gas-phase ion-pair formation e⁻ + Pt(CO)3(CNMe) → Pt(CO)2(CNMe)⁻ + CO⁺ + e⁻, CNMe: methyl isocyanide by B2GP-PLYP-D3(BJ)//ωB97X-D3(BJ) (remark: not checked against measurements) -> reaction threshold energy from thermochemistry at 0 K 13.94 eV
the gas-phase ion-pair formation e⁻ + MoCl5(OSiMe3) → MoCl4(OSiMe3)⁺ + Cl⁻ + e⁻ by ωB97M-V//ωB97X-D3(BJ) (remark: not checked against measurements) -> reaction threshold energy from thermochemistry at 0 K 6.11 eV
gas-phase dissociative ionization e⁻ + CoCp(vtms) → Co(vtms) + Cp⁺ + 2 e⁻, vtms: vinyltrimethylsilane by ωB97M-V//ωB97X-D3(BJ) (remark: not checked against measurements; a ground state's spin is unsure; spin-contaminated) -> reaction threshold energy from thermochemistry at 0 K 12.38 eV
gas-phase ion-pair formation e⁻ + GeH3(NEt2) → GeH2(NEt2)⁺ + H⁻ + e⁻ by CCSD(T)//ωB97X-D3(BJ) (remark: not checked against measurements) -> reaction threshold energy from thermochemistry at 0 K 8.89 eV